{"compound": "the aqueous cleavage of the Si-O bond of Si(OH)F2-OSi(OH)3 (a cluster model of SiO2) by HO2⁻ (keeping its O-O bond)", "system": "3 further explicit waters, etchant at 1 mol/L, associative path", "method": "ωB97M-V/C-PCM//B3LYP-D4", "remark": "this method missed its lab check", "G(INT3, adduct) − G(separated reactants) at 25 °C [kJ/mol]": -6.0, "relative free energy of the product complex (PC) at 25 °C, with the sum of the isolated reactants set to zero [kJ/mol]": -47.9}
{"compound": "H3PO4 attack on a Zr(OH)3-OZr(OH)3 cluster representing ZrO2 with Zr–O bond rupture in aqueous medium", "system": "plus 2 explicit H2O, etchant conc. 1 M, route beginning with attachment of the incoming group to the metal", "method": "ωB97M-V/SMD//B3LYP-D4", "remark": "this method missed its lab check; includes the metal's uptake of water; the metal may hold too few waters; forms with a further bridge, which can be much lower, were left out", "free-energy change from the separated reactants to the third intermediate at 25 °C (scissile bond intact, incoming non-water group coordinated to the metal) [kJ/mol]": -140.4, "Gibbs free energy change at 25 °C on going from the separated reactants to transition state 4 (breaking of the Zr-O bond) [kJ/mol]": -89.8, "relative free energy of the product complex (PC) at 25 °C, with the sum of the isolated reactants set to zero [kJ/mol]": -92.5}